Calculated properties

Within binary-encounter-Bethe (BEB) theory on G0W0 levels//ωB97X-D3(BJ), gaseous InMe(OH)2 (name: dihydroxo(methyl)indium) (remark: not checked against measurements) is found to have a Maxwell-averaged electron ionisation rate coefficient ⟨σv⟩ at Te = 2 eV of 2e-16 m³/s, a Maxwell-averaged electron ionisation rate coefficient ⟨σv⟩ at Te = 3 eV of 1.9e-15 m³/s, a Maxwell-averaged electron ionisation rate coefficient ⟨σv⟩ at Te = 5 eV of 1.3e-14 m³/s and a Maxwell-averaged electron ionisation rate coefficient ⟨σv⟩ at Te = 10 eV of 7.3e-14 m³/s. An O atom (bonded to 2 In and 1 Ga; 3.45 Å from the defect) at an O vacancy with two H 2.2 and 4.7 Å away (charge +2; as one H on metal and a hydroxyl; the missing O was bonded to 2 In, 1 Ga and 1 Zn; the metals nearest to the vacant site are Zn at 2.0 Å, Ga at 2.1 Å, In at 2.5 Å, In at 2.9 Å and Ga at 3.2 Å) in amorphous In-Ga-Zn-O (In:Ga:Zn = 1:2:1) was studied in HSE06 on r2SCAN geometries (remark: such values missed their lab check; a learned potential made the glass), where its ¹⁷O QCC (C_Q) equals 5.15 MHz. An yttrium atom occupying a hafnium lattice site in Hf1 O4 Si1 (I41/amd) (charge 0, spin 1/2, about C1 symmetry, nucleus: Si with 4 O at 1.61 to 1.66 Å, 2.91 Å from the atom with the most spin) was studied in DD-PBE0 on HSE06 geometries (remark: the defect's images may have set the spin's place), where its Voronoi atomic spin population ρ equals -0.004 electrons. Within PBEsol ΔSCF on r2SCAN+rVV10 geometries, an F atom (bonded to 3 In of the surface) of reacted MoF6 (split into F5MoO (with O from the slab, on In) and F (on In)) on bare bixbyite In2O3(111) (coverage 0.56 per nm²) (remark: its lab check passed, but had no case like this; other products may be lower) is found to have a F 1s binding energy (referenced to the vacuum level of the adsorbate-free surface, calibrated to one measured line) of 689.59 eV. Within PBEsol on HSE06 geometries, a tantalum atom occupying a hafnium lattice site adjacent to an aluminum atom occupying a hafnium lattice site in ordered Hf0.5Zr0.5O2 (Pc) (polar orthorhombic phase, Hf and Zr in alternate (001) planes, charge -1, spin 1/2, about C1 symmetry, nucleus: Hf with 7 O at 2.04 to 2.26 Å, 3.78 Å from the atom with the most spin) (remark: hardly checked against measurements for such a metal; the isotropic part lacks core polarization) is found to have an isotropic hyperfine coupling constant of ¹⁷⁷Hf of 2.53 MHz and a dipolar ¹⁷⁷Hf hyperfine coupling constant T (A∥ = a_iso + 2T) of 0.54 MHz. the reaction Mo(CH2CHCH2)Cp(CO)2* → Mo(cyclo[CCHCHCHCH])(CH2CHCH2)(CO)2* + H* on Mo(321) precovered with 6.6 CO per nm² (supercell area of 1.67 nm²) was studied in harmonic transition-state theory on RPBE//rev-vdW-DF2 (remark: the barrier may be far too high, as the path may not begin at the reactant's lowest pose; the barrier may be too low, as DFT didn't follow the whole path; any barrier to entering the layer is left out; may be too fast, as any rise to the separated fragments isn't counted), where its log₁₀ of the reaction probability per gas-surface collision at 300 °C, without blocking by the layer equals -13.8. Within PBE0-D3(BJ)//ωB97X-D3(BJ), the gas-phase dissociation RhCp(CO)(thf) → Rh(CO)(thf) + Cp (thf: tetrahydrofuran) (remark: not checked against measurements) is found to have a bond strength (BDE, 0 K) of 2.83 eV. An oxygen vacancy adjacent to a barium atom occupying a hafnium lattice site in monoclinic HfO2 (P21/c) (charge -1, spin 1/2, on the O site with 3 Hf at a mean 2.08 Å, about C1 symmetry, nucleus: O with 4 Hf at 2.14 to 2.29 Å, 2.14 Å from the atom with the most spin) was studied in HSE06 hybrid DFT, where its smallest-magnitude principal value of the ¹⁷O hyperfine tensor equals -22.7 MHz, its ¹⁷O HFC principal value Aii (second largest in magnitude) equals -22.8 MHz, its ¹⁷O principal hyperfine coupling constant (largest in magnitude) equals -29.4 MHz and its core-polarization contribution to the ¹⁷O isotropic hyperfine coupling constant equals 1.31 MHz. B on Ga's site next to Sn on Ga's site in zinc-blende GaAs (F-43m) (charge +1, Cs symmetry, local vibrational mode: the highest of 3) was studied in r2SCAN meta-GGA, where its ¹¹B→¹⁰B isotope shift of the harmonic frequency for the defect's B atom equals 22.8 1/cm. the aqueous reaction CH3C(O)OOH + SiF2(OH)(GeH3) → CH3COOH + SiF2(OH)(OGeH3) (undissociated molecules at 1 mol/L in pure water, no explicit solvent) was studied in ωB97M-V/C-PCM//B3LYP-D4 (remark: checked against only a few measurements), where its ΔG at 25 °C equals -471.7 kJ/mol. Within HSE06 on r2SCAN geometries, a Ga atom (bonded to 5 O; to 6 O without the defect; 2.18 Å from the defect) at an O vacancy holding one H (charge -1; as H on metal; the missing O was bonded to 1 In, 1 Ga and 2 Zn; nearest metals Zn at 1.9 Å, Zn at 2.0 Å, Ga at 2.2 Å, In at 2.2 Å and Ga at 3.4 Å) in amorphous In-Ga-Zn-O (In:Ga:Zn = 1:4:1) (remark: such values missed their lab check; a learned potential made the glass; metals trap two of the electrons, and in HSE06 such forms are almost never as stable as charge +1; includes a lasting rearrangement of the glass) is found to have a ⁷¹Ga NMR quadrupolar coupling parameter C_Q of 19.2 MHz. Within B2GP-PLYP-D3(BJ)//ωB97X-D3(BJ), the gas-phase dissociative ionization e⁻ + Sc(OH)(OEt)2 → Sc(OH)(OEt) + OEt⁺ (rearranged) + 2 e⁻ (remark: not checked against measurements) is found to have a 0 K thermochemical limit for the reaction of 11.23 eV. Within CCSD(T)//ωB97X-D3(BJ), the gas-phase ion-pair formation e⁻ + Sc(SiMe3)Cl2 → Sc(SiMe3)Cl⁺ (rearranged) + Cl⁻ + e⁻ (remark: not checked against measurements) is found to have a 0 K thermochemical limit for the reaction of 7.64 eV. Within r2SCAN meta-GGA, interstitially incorporated Ni in amorphous Zn2SiO4 (charge state q = +2, electron chemical potential at midgap, average over the cells' most stable sites) (remark: not checked against measurements; a learned potential made the glass) is found to have an E_sol (ref. bulk Ni) of -0.12 eV and an incorporation energy relative to an isolated Ni atom of -4.71 eV. Within r2SCAN meta-GGA, a Ge dangling bond (backed by three Ge) with added F near the interface of GeO2 on Ge(001) (model 2) (located in Ge, interface 2 at a distance of 0.0 Å) (remark: one site in one model; the site was built around H, so may be tight; a lower structure may be missing; not checked against measurements) is found to have a defect binding energy (positive if binding is favorable) relative to F_i placed 8.8 Å inside the Ge, with the Fermi energy at the VBM of Ge of 1.55 eV, an Eb (relative to F_i at 8.8 Å depth in Ge, EF = EV + Eg/2 of Ge, positive if bound) of 1.28 eV and a binding energy relative to interstitial F at a depth of 8.8 Å in the Ge (positive if bound) with the Fermi level at the Ge conduction band minimum of 1.02 eV. Within rev-vdW-DF2, IrOCp adsorbed on Ir(100) (remark: this method missed its lab check; an adsorbate's ring lies on the surface, and has nearly left its metal; some starts fell apart, so it may be short-lived) is found to have an energy of formation from Ir(s), CH4(g), H2O(g) and H2(g) of 4.46 eV. An O atom (neighbours Ga at 1.87 Å (which has 5 O), In at 2.23 Å (6 O), In at 2.27 Å (6 O), In at 2.53 Å (4 O); 2.65 Å from the defect) at an O vacancy holding one H (charge 0; as H on metal; the missing O was bonded to 2 In and 1 Ga; nearest metals In at 2.0 Å, Ga at 2.2 Å, Ga at 2.9 Å, In at 3.3 Å and In at 3.6 Å) in a-InGaO (In:Ga = 3:1) was studied in r2SCAN meta-GGA (remark: not checked against measurements; a learned potential made the glass; it may ionize in a larger cell; this form is never the stable one in HSE06), where its ¹⁷O isotropic hyperfine coupling constant equals -79.0 MHz, its ¹⁷O hyperfine principal value (smallest in magnitude) equals -71.0 MHz, its principal ¹⁷O HFCC (middle in magnitude) equals -71.0 MHz and its principal ¹⁷O hyperfine coupling constant of largest magnitude equals -95.0 MHz. Within harmonic transition-state theory on r2SCAN+rVV10//rev-vdW-DF2, the surface reaction SiICH3(ads) → SiCH3(ads) + I(ads) on C49-TiSi2(021) with Si termination (lattice parameters a < c < b) (remark: the same calculation in rev-vdW-DF2 missed its lab check on barriers; only an estimate, as no saddle converged) is found to have a decadic logarithm of the forward rate coefficient in s⁻¹ at 200 °C of 10.2, a decadic logarithm of the forward rate coefficient in s⁻¹ at 300 °C of 10.7, a decadic logarithm of the forward rate coefficient in s⁻¹ at 400 °C of 11.0 and a log10 kb (s⁻¹ per site, unit coverages) at 300 °C of 3.2. Within rev-vdW-DF2, OH on S's site in free-standing monolayer MoSSe (Janus 2H) is found to have a favored charge state with the Fermi energy at the gap centre of 1 e. Ga on Al's site next to Zn on Al's site in alpha-Al2O3 (R-3c) (charge +1, spin 1, about C1 symmetry, nucleus: Al with 6 O at 1.83 to 1.99 Å, 1.89 Å from the atom with the most spin) was studied in r2SCAN on HSE06 geometries (remark: HSE06, which gave the structure, may spread the hole too far), where its quadrupole coupling constant CQ(²⁷Al) equals -2.28 MHz and its Voronoi atomic spin population ρ equals -0.005 electrons. the aqueous cleavage of the Si-O bond of Si(OH)2-O in the ring Si(OH)2O(Si(OH)2O)2 (a cluster model of strained SiO2) by HF2⁻ (3 further explicit waters, etchant at 1 mol/L, associative path) was studied in PBE0-D3(BJ)/SMD//B3LYP-D4 (remark: this method missed its lab check), where its Gibbs free energy change for forming the intermediate adduct from the separated reactants at 25 °C equals 13.2 kJ/mol. Within r2SCAN on r2SCAN+rVV10 geometries, an O atom (in H2O; bonded to 2 H, and to Al of the surface) of reacted H2O2 (split into H2O (on Al) and O (on Al)) on bare Al(111) (coverage 0.91 per nm²) (remark: other products may be lower) is found to have a ground-state Bader charge of O of -1.36 e, a Bader charge of O with the core hole (hole charge included) of -1.24 e and an adsorbate Bader electron gain in the core-hole state (overstates charge transfer) of 0.75. Within r2SCAN ΔSCF on r2SCAN+rVV10 geometries, a C atom (bonded to 3 H and N; one of 8 alike) of intact adsorbed Ti(NMe2)4 on bare Ge(100), with buckled dimers (p(2×2)) (coverage 0.78 per nm²) (remark: its lab check passed, but had no case like this) is found to have a C 1s binding energy (referenced to the vacuum level of the adsorbate-free surface, calibrated to one measured line) of 290.73 eV. An O atom (of a hydroxyl; neighbours Ga at 1.96 Å (which has 5 O), In at 2.26 Å (6 O), In at 2.26 Å (6 O); H at 1.004 Å; 1.0 Å from the defect) at interstitial H (charge +1; as a hydroxyl; nearest metals Ga at 2.5 Å, Ga at 2.5 Å, Zn at 2.6 Å, In at 2.7 Å and In at 2.7 Å) in amorphous In-Ga-Zn-O (In:Ga:Zn = 2:1:2) (broadened by 1 eV, energy scale aligned to the experimental peak of ZnO) was studied in LAK with a full core hole on r2SCAN geometries (remark: such values missed their lab check; a learned potential made the glass; includes a lasting rearrangement of the glass), where its oxygen K-edge XAS onset (0.25 Mb cross-section threshold) equals 533.69 eV, its normalized first moment of the O K-edge XAS spectrum over 528–548 eV equals 539.59 eV, its O K-edge XAS peak position (1st of 2 peaks) equals 535.5 eV and its O K-edge NEXAFS peak energy (2nd peak out of 2) equals 539.4 eV. Within RPBE//r2SCAN+rVV10, the reaction La* + Cl* + Hacnac(g) → La(acnac)* + HCl(g) (acnac = 4-iminopent-2-en-2-olate) at a top La atom (originally bonded to 8 Cl) on LaCl3 (10-10) (1.96 nm² supercell) (remark: not checked against measurements) is found to have a reaction energy of the ligand's uptake of 0.67 eV. An O atom (neighbours Zn at 1.90 Å (which has 3 O), Zn at 1.95 Å (4 O), Zn at 2.02 Å (4 O), Zn at 2.16 Å (5 O); 2.62 Å from the defect) at an O vacancy holding one H (charge -1; as H on metal; the missing O was bonded to 2 In and 1 Zn; nearest metals Zn at 1.9 Å, In at 2.1 Å, In at 2.2 Å, Zn at 2.6 Å and Zn at 2.9 Å) in a-InZnO (In:Zn = 1:3) was studied in LAK on r2SCAN geometries (remark: such values missed their lab check; a learned potential made the glass; it may ionize in a larger cell; metals trap two of the electrons, and in HSE06 such forms are almost never as stable as charge +1), where its ¹⁷O QCC (C_Q) equals 2.48 MHz and its ηQ equals 0.39. Within RPBE ΔSCF on r2SCAN+rVV10 geometries, a C atom (bonded to 3 H and Pt, and to Rh of the surface) of intact adsorbed Pt(MeCp)Me3 on bare Rh(111) (coverage 1.01 per nm²) (remark: not checked against measurements; partly dissociated, with a bond stretched by over 18%) is found to have a C 1s XPS chemical shift vs. C bonded to 3 H and Pt in gas-phase (MeCp)PtMe3 (adsorbate-free surface work function added) of -0.86 eV. Within rev-vdW-DF2, the reaction AlCpI2* → AlCpI* + I* on Al-terminated D023-ZrAl3(110) is found to have a length of the breaking Al-I bond in the transition state of 3.37 Å, a ν‡ (magnitude of the imaginary frequency, fixed slab) of 21 1/cm, a net atomic Bader charges summed over the adsorbate in the transition state of -1.26 e and a zero-point energy correction to the forward activation energy of 0.00 eV. Within rev-vdW-DF2, the band of the N-H stretch of NH bonded to Hf and Si (one mode per cell) at the reacting site after the step N-H* + N-Hf(NH2)3* → (N)2Hf(NH2)2* + NH3 (earlier: HfCl4 binds at N-H and loses Cl as HCl, then NH3 replaces the grafted group's Cl with NH2, releasing HCl (three times)) on β-Si3N4(0001) surface terminated with 6.0 NH2 and 6.0 NH per nm² (1.5 nm² surface cell) (remark: the product may have lower forms) is found to have a ⟨d⟩ of the stretching bonds of 1.029 Å. gaseous TaMe (name: methyltantalum) was studied in binary-encounter-Bethe (BEB) theory on G0W0 levels//ωB97X-D3(BJ) (remark: not checked against measurements), where its total EI cross section (8 eV) equals 0.708 Å², its total EI cross section (10 eV) equals 2.10 Å², its total EI cross section (12 eV) equals 3.41 Å², its total EI cross section (15 eV) equals 5.14 Å², its total EI cross section (20 eV) equals 7.49 Å² and its total EI cross section (30 eV) equals 9.94 Å². Within r2SCAN meta-GGA, an O atom (bonded to 2 In and 1 Ga; 3.99 Å from the defect) at interstitial H (charge +1; as a hydroxyl; nearest metals In at 2.5 Å, Ga at 2.5 Å, Ga at 2.7 Å, Ga at 3.1 Å and Ga at 3.1 Å) in amorphous In-Ga oxide (In:Ga = 1:1) (remark: not checked against measurements; a learned potential made the glass; includes a lasting rearrangement of the glass; without the cell's charged background, about 0.2 eV higher per unit of positive charge; with the core hole its sign may differ) is found to have a ΔEB(O 1s, initial state) with respect to the pristine-film O average of 0.14 eV and an initial-state ΔBE(O 1s) vs. the same atom without the defect of -0.12 eV. Within r2SCAN+rVV10, the reaction Si4H10(g) → Si2H5* + Si2H5* (dissociative adsorption; Si2H5 goes to the Si rest atom and Si2H5 to the Si adatom) at an adatom and the nearest rest atom (bare Si and bare Si) on adatom-reconstructed clean Si(111)-2×2 (1.54 nm² supercell) (remark: not checked against measurements) is found to have an E_ads before reaction (negative = bound) of -0.52 eV and a reaction energy relative to the separated reactants of -2.39 eV.